First-principles data

Q: What does DFT (r2SCAN) give for Ba3Zr2O7 [#139] (remark: doubtful: the result may have an error that comes from the set-up or the analysis)?
A: The mean first-shell distance ⟨R⟩ for the Ba site is 2.926 Å.